Calculated properties

## the second transition state in the aqueous cleavage of the Al-As bond of AlCl2(H2O)-AsH2 (a cluster model of AlAs) by acid hydrolysis with H3O⁺, 3 further explicit waters, etchant at 1 mol/L, hydrolysis; at this point: Al-As breaks
ωB97M-V/SMD//B3LYP-D4 results
Al(central)–As(leaving) Wiberg index: 0.18
IAO-derived charge of the aluminum center: 1.19 e
IAO charge q(As) of the leaving atom: 0.17 e